Simulation summary

crystal & system & theory & remark & distance r(Zr–P) to the 3 nearest P atoms adjacent to Zr or to its site before relaxation [angstrom] & Zr–P bond-stretching force constant k (3 closest P among the neighbours of Zr and of its original site) [eV/Å²] & distance r(Zr–B) to the 3 nearest B atoms adjacent to Zr or to its site before relaxation [angstrom] & Zr–B bond-stretching force constant k (3 closest B among the neighbours of Zr and of its original site) [eV/Å²] & distance r(Zr–P) to the 4th nearest P (counting atoms neighbouring Zr or its site before relaxation) [angstrom] & longitudinal spring constant between zirconium and its 4th nearest phosphorus atom among the neighbors of its relaxed and initial positions [eV/Å²] \\
\hline
c-boron phosphide & Zr substitutional on B (Zr_B), charge state +1, Zr relaxed off-center & DFT-PBEsol & from a small supercell, whose images affect the defect strongly & 2.33 & 16.6 & 2.55 & 3.1 & 2.73 & 4.2 \\